Simulation summary

TaNiGa [F-43m], +2% biaxial strain in the (001) plane, other dimensions held
functional: optB88-vdW
lowest Γ-point phonon frequency excluding acoustic modes (imaginary reported as negative): 174.6 cm⁻¹

CuV [P21/m, monoclinic]
functional: HSE
calculated band gap Eg: 0.0 eV

Rb2SeBr4 [I4/mmm, tetragonal], under biaxial strain of -1% in the (110) plane
functional: r²SCAN
remark: without LO-TO splitting
top zone-centre optical mode: 167 cm⁻¹

VBa3Se5 [I4/mcm, tetragonal]
functional: M06-2X
magnetic moment: 0.1 μB per atom